DFT results

## c-BN, Y_B defect
HSE06 results
distance between Y and its nearest neighbor N in the +1 charge state: 1.93 Å
off-center displacement of Y (charge state +1): 0.25 Å
distance between Y and its nearest neighbor N in the 0 charge state: 1.94 Å
off-center displacement of Y (charge state 0): 0.04 Å